SnCaS2 [Pmn2_1] by HSE06 → computed band gap 0.97 eV
V2Si [Pnma] by r²SCAN → mean Bader charge (V) 0.59 e, mean Bader charge (Si) -1.19 e